DFT results

1. Ru(0001)-(1×1)-H with H in all fcc hollows, C atom (in C4H9O; bonded to 2 H, O and C) of reacted butanal (turned into C4H9O (with H from the slab, on Ru)), surface coverage 0.99 nm⁻²: RPBE ΔSCF on r²SCAN+rVV10 geometries (remark: not checked against measurements; other products may be lower) core-level C 1s binding-energy shift (relative to C bonded to H, O and C in gaseous butanal, after adding the adsorbate-free surface's work function) -2.74 eV